DFT results

With r2SCAN, we obtain for Ni₂Li₂TeO₆ (#12) (remark: not the ground state) a largest spin moment on one atom of 1.632 μB.
With HISS, we obtain for Hf2WV2Se10 (P-3m1) a largest spin moment on one atom of 1.927 μB.
Calculations on Co₂MnB₄ (#71) (90° spin spiral) with r2SCAN yield a largest spin moment on one atom of 2.087 μB.
With WC, we obtain for MnPb₄Se₂Te₃ (#107) (under biaxial strain of +1.2% in the (001) plane) (remark: not the ground state) a largest spin moment on one atom of 4.612 μB.